Relaxed structures from a DFT study of SiBr2Cl adsorbed on Si-terminated HfSi(210) (axes b < c < a)

They can include metastable forms and reference structures, such as a clean host or a free molecule. Learned potentials proposed many of the starting structures, and made any amorphous part.

A slab (Br2ClHf24Si25), relaxed in rev-vdW-DF2 with the first 20 atoms held:
52
Lattice="11.48 0 0 -4.7718 9.3161 0 0 0 22.5" pbc="T T F"
Si 0.788 1.233 6
Si 4.815 4.577 6
Si -1.598 5.891 6
Si 2.429 9.235 6
Hf 9.566 1.217 6.156
Hf 3.223 2.393 6.156
Hf 7.18 5.875 6.156
Hf 0.837 7.051 6.156
Hf 6.514 2.595 6.669
Hf 0.172 3.771 6.669
Hf 4.129 7.253 6.669
Hf -2.214 8.428 6.669
Si 4.923 0.411 6.825
Si 8.95 3.754 6.825
Si 2.537 5.069 6.825
Si 6.564 8.412 6.825
Si 2.329 3.303 8.543
Si 7.395 4.618 8.543
Si -0.057 7.961 8.543
Si 5.009 9.276 8.543
Hf 2.307 9.281 8.745
Hf 0.736 1.111 8.758
Hf 4.691 4.612 8.762
Hf -1.647 5.773 8.75
Hf 4.034 1.348 9.246
Hf 9.177 2.486 9.245
Hf 1.643 5.996 9.216
Hf 6.8 7.134 9.239
Si 0.072 3.763 9.345
Si 6.459 2.527 9.411
Si 4.077 7.18 9.394
Si -2.311 8.428 9.35
Hf 2.242 3.367 11.178
Hf 7.377 4.557 11.19
Hf -0.155 8.013 11.17
Si 2.539 7.972 11.232
Hf 4.986 9.193 11.205
Si -2.522 6.752 11.331
Si -0.14 2.101 11.351
Si 4.956 3.341 11.377
Hf 1.589 0.103 11.634
Hf -0.798 4.761 11.616
Hf 6.755 1.217 11.801
Hf 4.346 5.93 11.787
Si 9.061 2.598 12.02
Si 1.567 5.89 12.015
Si 6.702 7.202 12.023
Si 3.969 1.222 12.059
Si 4.498 8.959 13.776
Br 7.004 0.456 14.441
Br 4.099 6.597 14.486
Cl 10.336 0.308 15.455

A slab (Br2ClHf24Si25), relaxed in rev-vdW-DF2 with the first 20 atoms held:
52
Lattice="11.48 0 0 -4.7718 9.3161 0 0 0 22.5" pbc="T T F"
Si 0.788 1.233 6
Si 4.815 4.577 6
Si -1.598 5.891 6
Si 2.429 9.235 6
Hf 9.566 1.217 6.156
Hf 3.223 2.393 6.156
Hf 7.18 5.875 6.156
Hf 0.837 7.051 6.156
Hf 6.514 2.595 6.669
Hf 0.172 3.771 6.669
Hf 4.129 7.253 6.669
Hf -2.214 8.428 6.669
Si 4.923 0.411 6.825
Si 8.95 3.754 6.825
Si 2.537 5.069 6.825
Si 6.564 8.412 6.825
Si 2.329 3.303 8.543
Si 7.395 4.618 8.543
Si -0.057 7.961 8.543
Si 5.009 9.276 8.543
Hf 4.692 4.624 8.744
Hf 0.739 1.116 8.751
Hf -1.65 5.769 8.758
Hf 2.305 9.27 8.764
Hf 4.029 1.338 9.216
Hf 9.187 2.475 9.238
Hf 1.649 6.006 9.247
Hf 6.791 7.145 9.245
Si -2.314 8.422 9.346
Si 6.465 2.52 9.394
Si 0.075 3.771 9.351
Si 4.074 7.185 9.412
Si 4.924 3.313 11.221
Hf 2.231 3.355 11.17
Hf 7.372 4.54 11.198
Hf -0.142 8.027 11.179
Hf 4.99 9.216 11.191
Si -0.139 2.095 11.332
Si -2.524 6.761 11.351
Si 2.572 8 11.38
Hf 1.589 0.106 11.615
Hf -0.796 4.763 11.635
Hf 6.731 1.277 11.792
Hf 4.376 5.871 11.804
Si 3.952 1.233 12.014
Si 9.086 2.549 12.025
Si 6.676 7.261 12.018
Si 1.587 5.88 12.063
Si 6.801 4.372 13.753
Cl 4.676 5.097 14.289
Br 6.439 2.005 14.483
Br 7.889 5.183 15.576

A slab (Br2ClHf24Si25), relaxed in rev-vdW-DF2 with the first 20 atoms held:
52
Lattice="11.48 0 0 -4.7718 9.3161 0 0 0 22.5" pbc="T T F"
Si 0.788 1.233 6
Si 4.815 4.577 6
Si -1.598 5.891 6
Si 2.429 9.235 6
Hf 9.566 1.217 6.156
Hf 3.223 2.393 6.156
Hf 7.18 5.875 6.156
Hf 0.837 7.051 6.156
Hf 6.514 2.595 6.669
Hf 0.172 3.771 6.669
Hf 4.129 7.253 6.669
Hf -2.214 8.428 6.669
Si 4.923 0.411 6.825
Si 8.95 3.754 6.825
Si 2.537 5.069 6.825
Si 6.564 8.412 6.825
Si 2.329 3.303 8.543
Si 7.395 4.618 8.543
Si -0.057 7.961 8.543
Si 5.009 9.276 8.543
Hf 2.307 9.282 8.744
Hf 0.737 1.111 8.757
Hf 4.691 4.611 8.763
Hf -1.647 5.774 8.751
Hf 4.035 1.349 9.248
Hf 9.177 2.487 9.245
Hf 1.643 5.996 9.216
Hf 6.799 7.134 9.238
Si 0.072 3.763 9.345
Si 6.461 2.526 9.414
Si 4.077 7.178 9.392
Si -2.311 8.428 9.351
Hf 2.242 3.369 11.179
Hf 7.376 4.558 11.191
Hf -0.157 8.014 11.171
Si 2.535 7.971 11.221
Hf 4.987 9.192 11.199
Si -0.141 2.1 11.348
Si -2.521 6.752 11.333
Si 4.956 3.344 11.38
Hf 1.59 0.105 11.636
Hf -0.799 4.76 11.616
Hf 6.757 1.212 11.809
Hf 4.344 5.94 11.787
Si 9.06 2.596 12.02
Si 1.565 5.89 12.014
Si 6.703 7.204 12.02
Si 3.97 1.225 12.062
Si 4.498 8.859 13.753
Cl 4.083 6.68 14.336
Br 7.016 0.404 14.438
Br 10.466 0.189 15.576

A slab (Br2ClHf24Si25), relaxed in rev-vdW-DF2 with the first 20 atoms held:
52
Lattice="11.48 0 0 -4.7718 9.3161 0 0 0 22.5" pbc="T T F"
Si 0.788 1.233 6
Si 4.815 4.577 6
Si -1.598 5.891 6
Si 2.429 9.235 6
Hf 9.566 1.217 6.156
Hf 3.223 2.393 6.156
Hf 7.18 5.875 6.156
Hf 0.837 7.051 6.156
Hf 6.514 2.595 6.669
Hf 0.172 3.771 6.669
Hf 4.129 7.253 6.669
Hf -2.214 8.428 6.669
Si 4.923 0.411 6.825
Si 8.95 3.754 6.825
Si 2.537 5.069 6.825
Si 6.564 8.412 6.825
Si 2.329 3.303 8.543
Si 7.395 4.618 8.543
Si -0.057 7.961 8.543
Si 5.009 9.276 8.543
Hf 4.693 4.615 8.739
Hf -1.632 5.768 8.736
Hf 0.732 1.122 8.764
Hf 2.309 9.266 8.756
Hf 4.03 1.351 9.23
Hf 9.19 2.481 9.241
Hf 1.642 5.998 9.232
Hf 6.795 7.141 9.236
Si 6.462 2.524 9.341
Si 0.077 3.773 9.401
Si 4.077 7.17 9.422
Si -2.313 8.444 9.364
Hf 2.251 3.358 11.186
Hf 7.413 4.506 11.163
Si -2.506 6.756 11.172
Hf -0.124 8.025 11.166
Hf 4.996 9.2 11.187
Si 4.971 3.326 11.288
Si -0.126 2.086 11.369
Si 2.584 7.981 11.362
Hf 6.749 1.242 11.612
Hf 1.62 0.089 11.774
Hf -0.857 4.782 11.785
Hf 4.319 5.854 11.902
Si 4.033 1.245 12.027
Si 9.052 2.489 12.032
Si 1.554 5.888 12.024
Si 6.688 7.171 12.004
Br -1.865 5.527 14.303
Cl 4.483 5.632 14.279
Si 7.413 6.907 14.323
Br -3.015 9.186 14.471

A slab (Br2ClHf24Si25), relaxed in rev-vdW-DF2 with the first 20 atoms held:
52
Lattice="11.48 0 0 -4.7718 9.3161 0 0 0 22.5" pbc="T T F"
Si 0.788 1.233 6
Si 4.815 4.577 6
Si -1.598 5.891 6
Si 2.429 9.235 6
Hf 9.566 1.217 6.156
Hf 3.223 2.393 6.156
Hf 7.18 5.875 6.156
Hf 0.837 7.051 6.156
Hf 6.514 2.595 6.669
Hf 0.172 3.771 6.669
Hf 4.129 7.253 6.669
Hf -2.214 8.428 6.669
Si 4.923 0.411 6.825
Si 8.95 3.754 6.825
Si 2.537 5.069 6.825
Si 6.564 8.412 6.825
Si 2.329 3.303 8.543
Si 7.395 4.618 8.543
Si -0.057 7.961 8.543
Si 5.009 9.276 8.543
Hf 0.745 1.113 8.758
Hf 4.691 4.609 8.761
Hf -1.649 5.768 8.756
Hf 2.304 9.271 8.754
Hf 4.032 1.34 9.239
Hf 9.188 2.473 9.194
Hf 6.802 7.147 9.243
Hf 1.641 6.004 9.25
Si 6.458 2.518 9.401
Si 0.074 3.78 9.396
Si 4.071 7.182 9.361
Si -2.304 8.421 9.35
Hf 2.254 3.355 11.186
Hf 7.369 4.528 11.195
Hf -0.137 8.016 11.189
Hf 5.008 9.193 11.171
Si -0.109 2.083 11.332
Si 4.945 3.326 11.341
Si -2.526 6.742 11.322
Si 2.572 7.998 11.355
Hf 1.601 0.089 11.628
Hf 4.37 5.911 11.643
Hf 6.749 1.261 11.793
Hf -0.811 4.743 11.812
Si 9.098 2.479 11.888
Si 6.673 7.226 12.036
Si 3.973 1.222 12.055
Si 1.618 5.876 12.071
Si 7.549 4.264 13.808
Br 6.934 1.921 14.513
Br -1.517 4.596 14.507
Cl 6.667 5.204 15.469
